Calculated properties

Crystal & Symmetry & Theory & Result \\
\hline
rhombohedral yttrium scandium antimonide (YScSb$_2$) & R$\bar{3}$m, no. 166 & r2SCAN & volume 27.6 Å³/atom \\
tetragonal Ca-Pt-Bi compound Ca$_2$PtBi & P4/mmm, no. 123 & PBE & energy of formation -0.70 eV/atom \\
tetragonal scandium iridium phosphide (Sc$_2$Ir$_5$P$_2$) & P4/mmm, no. 123 & r2SCAN, from the optical spectrum & plasma energy of the free electrons 3.37 eV \\
trigonal rubidium titanium nitride (RbTi$_2$N$_3$) & P$\bar{3}$m1, no. 164 & PBEsol & energy of formation -1.24 eV/atom \\